DFT results

Crystal & Symmetry & Functional & Remark & Result \\
\hline
YTeO3(NO3) & #64 & r2SCAN+rVV10 & - & density of states effective mass of holes 3.5 mₑ; effective density of states for holes at room temperature 1.7e+20 cm^-3; energy offset between the first and second valence bands 0.04 eV \\
Li2CeNdO2Te2 & #99 & r2SCAN shifted to the HSE06 gap & 4f levels left out & calculated absorption edge offset above E_g 0.20 eV; photon energy at which the direct absorption coefficient reaches 10 μm⁻¹ 5.13 eV; linear absorption coefficient (direct transitions, 589 nm) 0.00 per μm; ideal solar cell efficiency for a 0.5 μm thick absorber with direct absorption only 3.9 % \\
Fr3IBr2 & #164 & r2SCAN+rVV10 & - & zz component of the I electric-field-gradient tensor in its principal axis system 1.94 ×10²¹ V/m²; η of the EFG at I 0.00; magnitude of the I quadrupole coupling constant 32.2 MHz; highest pure quadrupole resonance frequency of iodine 9.66 MHz; zz component of the Br electric-field-gradient tensor in its principal axis system -0.49 ×10²¹ V/m²; η of the EFG at Br 0.00 \\
ordered Sn0.5Si0.5F3 & #225 & r²SCAN & - & zz component of the Sn electric-field-gradient tensor in its principal axis system 0.00 ×10²¹ V/m²; zz component of the Si electric-field-gradient tensor in its principal axis system 0.00 ×10²¹ V/m²; zz component of the F electric-field-gradient tensor in its principal axis system 14.3 ×10²¹ V/m²; η of the EFG at F 0.00 \\
AgGaIBr3 & #1 & r2SCAN+rVV10 & - & m_e* 0.43 mₑ \\
Zn5Al & Cmmm & r²SCAN & - & ⟨V_Bader⟩(Zn) 15.1 Å3; ⟨V_Bader⟩(Al) 12.6 Å3 \\
Na2Ir(OH)6 & #2 & r2SCAN+rVV10 & - & electron effective mass parallel to the layers 38 mₑ; n-type DOS effective mass 16 mₑ; electron effective density of states (Nc) at room temperature 1.6e+21 cm^-3; energy distance to the next-lowest conduction band with the same spin orientation 2.51 eV; m_h 7.5 mₑ; in-plane hole effective mass m*_h,∥ 6.8 mₑ \\
GaSn2Sb & I-42d & r2SCAN+rVV10 & metallic, and in good metals electrons carry most of the heat & bulk-to-shear modulus ratio 1.75; longitudinal wave velocity 3.87 km s⁻¹; transverse sound velocity 2.20 km s⁻¹; mean acoustic wave velocity 2.45 km s⁻¹; Debye temp. 230 K; lower limit of lattice thermal conductivity 0.46 W/mK \\
PrCdGa & #189 & r²SCAN & - & reflectance at 450 nm 59 %; reflectance at 550 nm 60 %; reflectance at 633 nm 55 %; reflectance at 650 nm 55 % \\
LaRh6Ge3Sb & #187 & r²SCAN & - & ρλ along the worst axis 24.2 ×10⁻¹⁶ Ω m² \\
Zr3Pt4Si4 & Immm & r²SCAN & - & total DOS at the Fermi energy calculated with SOC 0.18 per eV per atom; cohesive energy per atom with spin-orbit coupling (SOC) 6.17 eV/atom \\
CrRu6Ga5 & #71 & r²SCAN & - & Fermi-level DOS projected onto Cr 3d orbitals (per eV per Cr atom) 0.78; Fermi-level DOS projected onto Ru 4d orbitals (per eV per Ru atom) 1.16; Fermi-level DOS projected onto Ga 4s orbitals (per eV per Ga atom) 0.020; Fermi-level DOS projected onto Ga 4p orbitals (per eV per Ga atom) 0.14 \\